Computed values

| crystal | system | theory | remark | result |
|---|---|---|---|---|
| InGaZnO₄ in a low-density amorphous state at 4.75 g/cm³ | O atom (bonded to 3 In; 2.85 Å from the defect) at interstitial H (charge -1; as H on metal; nearest metals Ga at 1.6 Å, In at 2.2 Å, Zn at 3.5 Å, Zn at 3.8 Å and In at 4.0 Å) | LAK on r2SCAN geometries | such values missed their lab check; a learned potential made the glass; usually not the lowest form at this charge | NQCC C_Q for ¹⁷O 3.25 MHz |
| amorphous gallium zinc oxide with an atomic Ga:Zn ratio of 1:1 | O atom (bonded to 1 Ga and 3 Zn at 1.86 to 2.11 Å), sample 2, generated by quenching, no defect introduced | r2SCAN with semicore states | such values missed their lab check; a learned potential made the glass | NQCC C_Q for ¹⁷O 2.90 MHz |
| a-InGaZnO (In:Ga:Zn = 2:1:1) | O atom (bonded to 1 Ga and 2 Zn; 3.82 Å from the defect) at an O vacancy (charge +2; the missing O was bonded to 3 In; nearest metals In at 2.2 Å, In at 2.5 Å, Ga at 2.7 Å, Zn at 2.7 Å and Zn at 2.8 Å) | r2SCAN meta-GGA | such values missed their lab check; a learned potential made the glass; includes a lasting rearrangement of the glass | NQCC C_Q for ¹⁷O 4.78 MHz; ηQ 0.65 |
| a-InGaZnO (In:Ga:Zn = 4:2:3) | O atom (bonded to 4 In at 2.11 to 2.42 Å), sample 6, generated by quenching, no defect introduced | HSE06 on r2SCAN geometries | such values missed their lab check; a learned potential made the glass | NQCC C_Q for ¹⁷O -2.82 MHz |
| amorphous indium gallium oxide with an atomic In:Ga ratio of 2:1 | O atom (bonded to 4 In; 3.23 Å from the defect) at an O vacancy holding one H (charge -1; as H on metal; the missing O was bonded to 2 In and 1 Ga; nearest metals In at 1.8 Å, In at 2.2 Å, Ga at 2.9 Å, Ga at 3.2 Å and Ga at 3.2 Å) | HSE06 on r2SCAN geometries | such values missed their lab check; a learned potential made the glass; it may ionize in a larger cell; metals trap two of the electrons, and in HSE06 such forms are almost never as stable as charge +1 | NQCC C_Q for ¹⁷O 2.20 MHz |